With transition-state theory on r²SCAN+rVV10 (no better than guessing on published processes), we obtain for the initial uptake of dicarbonyl(cyclopentadienyl)cobalt with no inhibitor on clean TiN(100) vs. a-SiO₂ with 4.1 OH/nm² (10 Pa precursor partial pressure) (remark: this method missed its lab check on sticking probabilities; first steps on ideal surfaces, not a film's selectivity; one patch of a glass that a learned potential made; the slab has a lower form; this approach missed its lab check on selectivity; uptake on SiO2 may be too low; uptake on TiN(100) may be too high) a decades of uptake selectivity, TiN(100) over SiO₂, at 150 °C of 17.9, a decades of uptake selectivity, TiN(100) over SiO₂, at 250 °C of 15.4 and a decades of uptake selectivity, TiN(100) over SiO₂, at 350 °C of 13.6.